First-principles data

When Pca2₁ ZrO2 with 3.12% Zn on cation sites, compensated by vacancies on 1.56% of O sites (single-domain (001) epitaxial film at +2% in-plane biaxial strain, single Zr31ZnO63 SQS, 1 ∥ long axis, 3 ∥ polarization defined relative to the fluorite phase) is calculated with r2SCAN+rVV10, the frozen-ion piezoelectric stress coefficient e33 is 0.57 C/m2, the e33^int is -2.62 C/m2 and the clamped-ion elastic stiffness C33 is 399 GPa.

We ran r2SCAN+rVV10 on Hf0.5Zr0.5O2:(Sc,Mo) in the polar Pca2₁ phase, on 12.5% and 6.25% of cation sites respectively (at zero stress, single quasirandom Hf13Zr13Sc4Mo2O64 supercell without domain walls, tensor axes: 1 long axis, 3 along P (P = 0 in fluorite)) and found that its frozen-ion piezoelectric stress coefficient e33 is 0.63 C/m2, its e33^int is -2.42 C/m2 and its clamped-ion elastic stiffness C33 is 438 GPa.